DFT results

DFT (PBE) run on cubic Laves phase NaAu2, Ga-for-Au substitution (GaAu), 1 of 16 replaced finished: substitution energy = -0.1 eV
DFT (PBE) run on ordered NiGe0.5Si0.5 (#31), (100) facet, 5.0-Å-thick slab finished: D(E) averaged from about 0.2 eV below to about 0.2 eV above EF = 0.500 states/eV per atom
revPBE run on sodium silver chloride (Na3Ag2Cl5) (#71), neutral Na self-interstitial (Na_i), vs. pure elements, 30 atoms/cell (remark: doubtful: it includes the strain energy of another functional's geometry) finished: E_form = 0.7 eV
r2SCAN+D3(BJ) run on InTe (P63/mmc), sheet, 2 layers finished: ionization potential = 5.3 eV
PBE+D3 run on zinc-blende ZnTe, (110) facet, 8.7-Å-thick slab (remark: doubtful: it includes the strain energy of another functional's geometry) finished: surface energy = 0.4 J/m²; vs expt.: surface energy 0.56 J/m² ((110) face, fracture energy, fracture experiments)
DFT (PBEsol) run on cobalt nickel silicide (CoNiSi) (#216), Fe-for-Ni substitution (FeNi), 1 of 8 replaced finished: a = 5.299 Å, average distance from the dopant site to its 8 nearest neighbors = 2.282 Å, relative change in volume per atom = 0.011 %
DFT (PBE) run on mattagamite (CoTe2), (010) facet, 12.6-Å-thick slab finished: mean nearest-neighbour distance = 2.528 Å, film thickness (nucleus to nucleus) = 11.43 Å, minimum interatomic distance = 2.447 Å
DFT (PBEsol) run on zinc sulfide (ZnS) (#160), biaxially strained by -1% in the (111) plane finished: a = 3.748 Å, c = 9.337 Å; vs expt.: unstrained ZnS (matraite (3R), R3m): a = 3.8, c = 9.4 Å (natural mineral, about 5 wt% Fe)